| crystal | space group | case | functional | remark | result |
|---|---|---|---|---|---|
| Cl2 Fr1 K1 | R$\bar{3}$m | (11$\bar{2}$0) surface, 4.7 Å film | PBEsol+SOC | - | electron affinity 1.40 eV |
| Ba2 Hf2 O7 Sr1 | I4/mmm | $\mathrm{La_{Ba}}$ defect, 1 in 4 | DD-r2SCANH | doubtful | calculated widest gap near the Fermi level 4.633 eV; net spin moment of the cell 0.000 μB; largest spin moment on one atom 0.041 μB |